{"compound": "LiRaP", "space_group": "Pnma", "method": "r²SCAN+rVV10", "electron DOS effective mass [m_0]": 0.77, "effective density of states in the conduction band at 300 K [cm^-3]": 1.7e+19, "splitting between the lowest and second-lowest conduction bands [eV]": 0.00, "effective mass (holes) [m_0]": 0.82, "hole DOS effective mass [m_0]": 2.4, "N_V (300 K) [cm^-3]": 9.3e+19}
{"compound": "Sr2NH", "space_group": "Fd-3m", "method": "r2SCAN", "electron DOS effective mass [m_0]": 2.3, "effective density of states in the conduction band at 300 K [cm^-3]": 8.6e+19, "splitting between the lowest and second-lowest conduction bands [eV]": 0.37, "effective mass (holes) [m_0]": 12, "hole DOS effective mass [m_0]": 17, "N_V (300 K) [cm^-3]": 1.7e+21}
{"compound": "CuP3O9", "space_group": "P212121", "method": "r2SCAN", "electron DOS effective mass [m_0]": 11, "effective density of states in the conduction band at 300 K [cm^-3]": 8.6e+20, "spacing of the two lowest conduction bands in the spin channel of the CBM [eV]": 0.00, "effective mass (holes) [m_0]": 16, "hole DOS effective mass [m_0]": 7.2, "N_V (300 K) [cm^-3]": 4.9e+20}
{"compound": "Ag2SiF7", "space_group": "C2/c", "method": "r²SCAN+rVV10", "electron DOS effective mass [m_0]": 6.2, "effective density of states in the conduction band at 300 K [cm^-3]": 3.8e+20, "spacing of the two lowest conduction bands in the spin channel of the CBM [eV]": 0.00, "effective mass (holes) [m_0]": 5.6, "hole DOS effective mass [m_0]": 8.6, "N_V (300 K) [cm^-3]": 6.3e+20}